Simulation summary

hexagonal La3(TeO6)(BO3) (P6_3, #173) by r²SCAN → electric field gradient V_zz at La -12.1 ×10²¹ V/m², quadrupole asymmetry parameter for lanthanum 0.31, magnitude of the La quadrupole coupling constant 60.4 MHz, highest La NQR frequency 12.8 MHz, electric field gradient V_zz at B 2.67 ×10²¹ V/m², quadrupole asymmetry parameter for boron 0.00
tetragonal BaMgCu (I4/mmm, #139) by r²SCAN → electric field gradient V_zz at Ba 0.36 ×10²¹ V/m², quadrupole asymmetry parameter for barium 0.00, magnitude of the Ba quadrupole coupling constant 2.04 MHz, highest Ba NQR frequency 1.02 MHz, electric field gradient V_zz at Mg 1.15 ×10²¹ V/m², quadrupole asymmetry parameter for magnesium 0.44
monoclinic Mg3NiGa3 (C2/m, #12) by r²SCAN → electric field gradient V_zz at Ni -1.37 ×10²¹ V/m², quadrupole asymmetry parameter for nickel 0.08, magnitude of the Ni quadrupole coupling constant 5.35 MHz, highest Ni NQR frequency 2.68 MHz
ScMgIn (P63/mmc) by r²SCAN → electric field gradient V_zz at Sc -3.62 ×10²¹ V/m², quadrupole asymmetry parameter for scandium 0.00, magnitude of the Sc quadrupole coupling constant 19.2 MHz, highest Sc NQR frequency 4.12 MHz, electric field gradient V_zz at Mg 1.36 ×10²¹ V/m², quadrupole asymmetry parameter for magnesium 0.00
tetragonal Ca2PdZn3Ge4 (P-4m2, #115) by r²SCAN → electric field gradient V_zz at Ca 0.71 ×10²¹ V/m², quadrupole asymmetry parameter for calcium 0.73, magnitude of the Ca quadrupole coupling constant 0.697 MHz, highest Ca NQR frequency 0.141 MHz, electric field gradient V_zz at Pd -0.36 ×10²¹ V/m², quadrupole asymmetry parameter for palladium 0.00
orthorhombic Sr5Ca2Sn3N2 (Cmmm, #65) by r²SCAN → electric field gradient V_zz at Ca -6.24 ×10²¹ V/m², quadrupole asymmetry parameter for calcium 0.30, magnitude of the Ca quadrupole coupling constant 6.15 MHz, highest Ca NQR frequency 1.31 MHz, electric field gradient V_zz at N 0.69 ×10²¹ V/m², quadrupole asymmetry parameter for nitrogen 0.45
La5Sn2Ge2 (Cmce) by r²SCAN → electric field gradient V_zz at Sn 9.84 ×10²¹ V/m², quadrupole asymmetry parameter for tin 0.36, electric field gradient V_zz at Ge 11.9 ×10²¹ V/m², quadrupole asymmetry parameter for germanium 0.08, magnitude of the Ge quadrupole coupling constant 56.3 MHz, highest Ge NQR frequency 9.37 MHz
orthorhombic La2AgAl5 (Cmcm, #63) by r²SCAN → electric field gradient V_zz at Ag 6.97 ×10²¹ V/m², quadrupole asymmetry parameter for silver 0.21